Computed values

- amorphous ternary oxide containing indium and zinc in a mole ratio of 1 to 2, defect-free: r²SCAN ΔSCF (remark: such values missed their lab check; a learned potential made the glass) sample-minus-crystalline ZnO shift in the mean O 1s − Zn 2p binding-energy difference, max over 7 quenched samples -0.45 eV, 1 × standard deviation of the change in the average binding-energy difference, O 1s minus Zn 2p, over 7 melt-quenched models 0.05 eV